DFT results

| compound | system | theory | remark | result |
|---|---|---|---|---|
| conversion of H2O + SiF3(OAs(OH)2) to As(OH)3 + SiF3(OH) in water | 1 M in pure H2O, no dissociation, no explicit solvent waters | DLPNO-CCSD(T)/CBS//B3LYP-D4 plus ωB97M-V/SMD solvation | checked against only a few measurements | Gibbs free energy of reaction at 25 °C -4.2 kJ/mol |
| an O vacancy holding one H in amorphous In-Ga-Zn oxide (In:Ga:Zn = 1:1:2) | - | HSE06 (relaxed in HSE06) | a learned potential made the glass; not checked against measurements; leaves out levels buried in the valence band; some of its traps are shallow in r2SCAN, and may ionise in a larger cell | standard deviation across sites of the occupied Kohn–Sham defect state energy, in the -1 charge state 0.30 eV |
| hydroxylated monoclinic ZrO2(-111), with 4.5 bridging OH per nm² | surface Zr atom (bonded to 6 O, and to N of the adsorbate; 1.5 Å below the adsorbate-free surface's top heavy atom; one of 2 alike) beside the adsorbed product of the step O-Zr(NMe2)3* + O3 → O-Zr(NMe2)2(NMeCH2-OOOH)* (earlier: Zr(NMe2)4 binds at O-H and loses NMe2 as HNMe2), coverage 0.75 per nm² | r2SCAN ΔSCF on r2SCAN+rVV10 geometries | its lab check passed, but had no case like this; its calibration, in a metal, may not carry over; the product may have lower forms; less sure for a transition metal in a compound | binding energy Eb of the zirconium 3d5/2 level with respect to the vacuum level of the surface without adsorbates (calibrated to one measured line) 186.04 eV |
| SiCl3OCH(CH3)2(ads) on the mixed Si–Ti termination of C54-TiSi2(131) (unit cell edges a < b < c) | - | detailed balance with unit sticking on rev-vdW-DF2 | this method missed its lab check on binding energies | log₁₀ of the desorption rate coefficient in s⁻¹ at 200 °C 5.9; log₁₀ of the desorption rate coefficient in s⁻¹ at 300 °C 7.9; log₁₀ of the desorption rate coefficient in s⁻¹ at 400 °C 9.4 |
| originally pristine α-quartz SiO2(0001) siloxane surface that has adsorbed 4.9 HCl per square nanometer | lateral cell area of 1.44 nm² | r2SCAN+rVV10 | a rebuilt layer, which a real surface needn't reach; from a provisional projection | initial-state average ICOHP of the back bonds to O left unbroken, for surface Si that gains 1 added Cl neighbours -9.12 eV; mean ICOHP per intact Si–O back bond in the modified surface, surface Si carrying 1 added Cl -9.01 eV |
| 2×1-reconstructed (100) face of silicon with each row consisting of identically oriented NH2–Si–Si–H dimers | band of the Hf-N stretch of NH bonded to Hf and Si (mixed with the skeletal bend at Si bonded to N and three Si; one mode per cell) at the reacting site after the step N-H* + HfCl4 → N-HfCl3* + HCl, lateral cell size 1.2 nm² | DFT-PBEsol | not checked against measurements; the product may have lower forms; rough, from few k-points | absolute IR intensity A per cell (E ∥ surface, both directions summed) 130 km/mol |
| Ga-P bond oxidation in an aqueous medium with Br2 as the oxidizing agent (GaP represented by a GaCl2(H2O)-PH2 cluster) | microsolvated by 3 additional H2O, c(etchant) = 1 mol/L, oxidation in multiple steps | r2SCAN-D4/SMD//B3LYP-D4 | this method missed its lab check; the change with temperature is unreliable; the metal has fewer neighbors than in many solids, so may react far more easily than its film; the metal may hold too few waters; ωB97M-V's barriers on metals are below measured ones | decadic logarithm of the Eyring–Polanyi rate per bond in s⁻¹ at 80 °C with etchant at 1 mol dm⁻³ 10.6 |
| gas-phase ion-pair formation e⁻ + HNMe2 → CH2NHMe⁺ + H⁻ + e⁻ | parent molecule: dimethylamine | CCSD(T)//ωB97X-D3(BJ) | not checked against measurements | 0 K thermochemical threshold energy 8.97 eV |
| cubic titanium carbide | Pd_Ti defect | DFT (r2SCAN) | not checked against measurements | Ω_rel 0.9 Å³; slope of the defect formation energy versus biaxial strain in the (001) plane (tensile positive) -22 meV/%; strain derivative of the defect formation energy under uniaxial tension along [100] -9 meV/% |
| reaction MoO(acac)2* → Mo(acac)2* + O* on Mo(321) | acac: acetylacetonate | optB88-vdW//rev-vdW-DF2 | this method puts whole depositions too far uphill | reaction energy for separately adsorbed reactants and products -0.25 eV |
| a-Al2O3 (7.2 OH/nm²) | WF6 adsorbed on a full inhibitor layer of bis(dimethylamino)dimethylsilane (bound by SiMe2(NMe2)2 + H* → SiC4H12N* + C2H7N; 1.8 per nm²), less one molecule per cell,, lateral cell area: 1.11 nm² | transition-state theory on rev-vdW-DF2//r2SCAN+rVV10 | not checked against measurements; one patch of a glass that a learned potential made; the slab has a lower form; with estimated vibrations | Arrhenius activation energy of molecular desorption at 400 °C 0.71 eV; log10[k_des,mol (s⁻¹)] at 250 °C 10.8; log10[k_des,mol (s⁻¹)] at 400 °C 12.3 |
| interstitial H atom in the vicinity of the a-HfO2/a-Al2O3 interface | host a-Al2O3, depth from interface 2: 0.8 Å, bonded neighbors: 1 O at q = +1, 2 Hf at q = -1 | TASK | one site in one model; not converged with the cell's size; its depth differs with its charge; the same calculation in HSE06 missed its lab check | (+1/-1) charge transition level above the VBM of amorphous HfO2 2.88 eV |
| Si2N2O (disilicon dinitride oxide) | O PKA, sinoite structure, c < b < a, PKA bonded to 2 Si, 200-atom supercell, 0 K, recoil along [-0.25 0.08 -1], 75° from the direction to a bonded neighbor, impact parameter 0.5 Å with the Si atom 4.8 Å ahead | r2SCAN molecular dynamics | - | maximum kinetic energy of any atom other than the PKA at a recoil energy of 9.95 eV 0.6 eV; maximum kinetic energy of any atom other than the PKA at a recoil energy of 10.9 eV 0.4 eV; maximum kinetic energy of any atom other than the PKA at a recoil energy of 11.9 eV 0.5 eV |
| reaction Ni(Me-amd)* → Ni* + Me-amd* on Al/Ni-terminated NiAl(110) precovered with 12.8 Al per nm² | 0.94 nm² cell, Me-amd: N,N'-dimethylacetamidinate | optB88-vdW//rev-vdW-DF2 | the same calculation in rev-vdW-DF2 missed its lab check on clean surfaces' barriers; the surface itself rearranges | ETS − EIS, with the adsorbed reactant as initial state 0.26 eV; reverse Ea relative to isolated adsorbed products 0.61 eV; TS energy shift, covered minus clean surface, gas-referenced -1.85 eV |
| gas-phase reaction SiF3(OtBu) → SiF3 + OtBu | - | ωB97M-V//PBE0-D3(BJ) | not checked against measurements | bond dissociation enthalpy at 298 K 536.8 kJ/mol; reaction Gibbs free energy at 298 K and 1 bar 483 kJ/mol; reaction Gibbs free energy at 500 K and 1 bar 444 kJ/mol; reaction Gibbs free energy at 700 K and 1 bar 405 kJ/mol |
| amorphous HfO2 on amorphous SiO2 | interstitial H (charge +1; 5.7 Å into the amorphous SiO2 from the interface; nearest its centre are H at 0.0 Å, O at 1.0 Å and O at 1.9 Å) in a stack | PBEsol on HSE06 geometries | atoms' shifts narrowly missed their lab check; one small model of the interface | average initial-state O 1s BE shift due to the defect for 3 atoms 3.0 Å from its center 0.81 eV; defect-induced initial-state ΔEB(Si 2p) for one atom at a distance of 3.0 Å from the defect center 0.80 eV; defect-induced initial-state ΔEB(O 1s) for one atom at a distance of 3.1 Å from the defect center 1.14 eV; defect-induced initial-state ΔEB(Si 2p) for one atom at a distance of 3.2 Å from the defect center 0.78 eV; defect-induced O 1s BE shift without final-state effects (one atom 3.2 Å from the defect center, lower signed value of the 2 site types there) 0.53 eV; defect-induced ΔEB(O 1s) (initial state, one atom 3.2 Å from the defect center, higher of 2 distinct values there) 1.16 eV |